First-principles data

[B3LYP-D4/C-PCM with no outer waters] [Ga(OH)3(H2O)2] in water, trigonal bipyramid, spin singlet: bond length from Ga to hydroxide = 1.854 Å, shortest bond length from Ga to water = 2.147 Å, longest bond length from Ga to water = 2.170 Å